NiGe2F6 [C2/m]
functional: LDA+U
remark: doubtful
electron band mass: 3.30 m₀

orthorhombic Ta3N5
functional: GLLB-SC
electron band mass: 0.55 m₀

InAl5As3P3 [P3m1, no. 156], -2.25% strain along [11-20], no Poisson relaxation
functional: DFT (r2SCAN)
remark: doubtful
electron band mass: 0.33 m₀

zinc-blende BeTe, -0.8% biaxial strain parallel to (111)
functional: LDA+SOC
electron band mass: 0.35 m₀

FrCsAu6Se4 [C2/m], +1.6% biaxial strain in the (010) plane
functional: DFT (PBEsol)
remark: doubtful
electron band mass: 0.33 m₀

indium hafnium zirconium fluoride In2HfZrF10 [Cm, no. 8]
functional: DFT (PBEsol)
remark: doubtful
electron band mass: 2.86 m₀

triclinic WO3 [P-1, no. 2]
functional: DFT (r2SCAN)
electron band mass: 0.47 m₀
experiment: WO3 (P21/c): electron mass 0.9 m_e (298 K, approximate value)

B6AlPSb6 [Imm2, no. 44]
functional: DFT (r2SCAN)
electron band mass: 0.33 m₀

ZnAs2Te [R3m, no. 160]
functional: HSE06+D3
remark: doubtful
electron band mass: 0.22 m₀

sodium lithium vanadium sulfide NaLiV2S4 [P-3m1, no. 164], in the unit cell of NaLiTa2S4
functional: rVV10
remark: doubtful: the gap is so narrow that the bands may be inverted
electron band mass: 1.01 m₀

C4H10Cl2N10Zn [C2/c], at 16 GPa
functional: rVV10
remark: doubtful
electron band mass: 2.78 m₀

2H-SnS2, applied [1-100]–[11-20] shear of +3.6%
functional: r2SCAN+D3(BJ)
electron band mass: 0.43 m₀

2H-Si
functional: DFT (LDA)
remark: doubtful: the gap is so narrow that the bands may be inverted
electron band mass: 0.27 m₀
experiment: Si (phase not stated): electron mass 0.19 m_e (smallest effective mass)

GeS2 [P42/nmc, no. 137], external pressure of 4 GPa
functional: rVV10
electron band mass: 0.19 m₀

Tl2NbO3F [I4mm]
functional: BLYP
remark: doubtful
electron band mass: 0.46 m₀

cesium rubidium iridium fluoride Cs2RbIrF6 [I4/m, no. 87]
functional: DFT (PBEsol)
remark: doubtful
electron band mass: 1.52 m₀